First-principles data

Q: What does r2SCAN+rVV10 give for the initially bare GaN(10-10) surface at HCl coverage of 3.0 nm⁻² (0.99 nm² slab cell)?
A: The avg. Bader partial charge, added H on 1 N is 0.40 e and the mean bonded H-N interatomic distance, added H attached to 1 N is 1.023 angstrom.

Task: estimate the r2SCAN+rVV10 result for initially clean bixbyite In<sub>2</sub>O<sub>3</sub>(111) with 5.1 O atoms per nm² each replaced by 2 F (1.78 nm² slab cell) (remark: a rebuilt layer, which a real surface needn't reach).
Answer: avg. Bader partial charge, added F on 2 In -0.76 e and mean bonded F-In interatomic distance, added F attached to 2 In 2.155 angstrom

Task: estimate the r2SCAN+rVV10 result for initially bare bixbyite Y2O3(111), after adsorbing 4.6 HF per nm² (1.94 nm² cell) (remark: a rebuilt layer, which a real surface needn't reach).
Answer: avg. Bader partial charge, added F on 3 Y -0.85 e and mean bonded F-Y interatomic distance, added F attached to 3 Y 2.404 angstrom

Task: estimate the r2SCAN+rVV10 result for initially bare α-quartz SiO2(0001), closed by siloxane bridges, after adsorbing 4.9 HCl per nm² (1.44 nm² cell) (remark: a rebuilt layer, which a real surface needn't reach).
Answer: avg. Bader partial charge, added H on 1 O 0.63 e and mean bonded H-O interatomic distance, added H attached to 1 O 0.965 angstrom

Q: What does r2SCAN+rVV10 give for initially bare wurtzite ZnO(10-10) with 6.0 O/nm² each replaced by 2 Cl (1.34 nm² slab cell)?
A: The avg. Bader partial charge, added Cl on 2 Zn is -0.60 e and the mean bonded Cl-Zn interatomic distance, added Cl attached to 2 Zn is 2.293 angstrom.

Q: What does r2SCAN+rVV10 give for O adsorbed on clean Ge(100)-p(2×2) with tilted dimers, 18.8 atoms/nm² (1.28 nm² slab cell) (remark: a rebuilt layer, which a real surface needn't reach)?
A: The mean Bader atomic charge q<sub>B</sub> of added O bonded to 2 neighboring Ge, one or more of them over 0.6 Å higher than the O is -1.28 e and the d<sub>avg</sub>(O–Ge) for introduced O bound to 2 Ge (the highest of them more than 0.6 Å above that O) is 1.773 angstrom.

Task: estimate the r2SCAN+rVV10 result for fluorinated TiO<sub>2</sub>(110) (rutile, rearranged, with terminal F and μ-F) + 0.9 adsorbed HF per nm² (1.15 nm² slab cell) (remark: sensitive to the slab's thickness).
Answer: avg. Bader partial charge, added H on 1 O 0.64 e and mean bonded H-O interatomic distance, added H attached to 1 O 0.971 angstrom

Task: estimate the r2SCAN+rVV10 result for the initially bare monoclinic HfO<sub>2</sub> (-111) surface at a HCl coverage of 6.9 nm⁻² (1.31 nm² slab cell) (remark: a rebuilt layer, which a real surface needn't reach).
Answer: avg. Bader partial charge, added Cl on 1 Hf -0.68 e and mean bonded Cl-Hf interatomic distance, added Cl attached to 1 Hf 2.540 angstrom

Task: estimate the r2SCAN+rVV10 result for initially clean amorphous Al<sub>2</sub>O<sub>3</sub> with 0.9 O atoms per nm² each replaced by 2 Cl (1.11 nm² slab cell) (remark: a rebuilt layer, which a real surface needn't reach; one patch of a glass that a learned potential made).
Answer: avg. Bader partial charge, added Cl on 2 Al -0.83 e and mean bonded Cl-Al interatomic distance, added Cl attached to 2 Al 2.300 angstrom

Task: estimate the r2SCAN+rVV10 result for initially clean Ir(111) after adsorption of 1.3 Br atoms per nm² (0.76 nm² slab cell).
Answer: mean Bader atomic charge q<sub>B</sub> of added fcc-site Br bonded to 3 neighboring Ir -0.21 e and average Br-Ir bond length for added Br at an fcc hollow site bonded to 3 Ir 2.595 angstrom

Q: What does r2SCAN+rVV10 give for initially clean W(110) after adsorption of 10.6 Cl atoms per nm² (0.85 nm² slab cell)?
A: The avg. Bader partial charge, added Cl on 3 W is -0.55 e and the mean bonded Cl-W interatomic distance, added Cl attached to 3 W is 2.501 angstrom.

Q: What does r2SCAN+rVV10 give for a rearranged OH-bearing amorphous InGaZnO<sub>4</sub> surface at an adsorbed HF coverage of 1.7 nm⁻² (1.16 nm² slab cell) (remark: a rebuilt layer, which a real surface needn't reach; one patch of a glass that a learned potential made)?
A: The avg. Bader partial charge, added H on 1 O is 0.61 e and the mean bonded H-O interatomic distance, added H attached to 1 O is 0.977 angstrom.